DFT results

Formula & Symmetry & Functional & Calculated Eg [eV] \\
\hline
Bi6WO12 & R-3 & HSE06 & 3.42 \\
Cs2PdC2 & P-3m1, No. 164 & HSE06 & 2.59 \\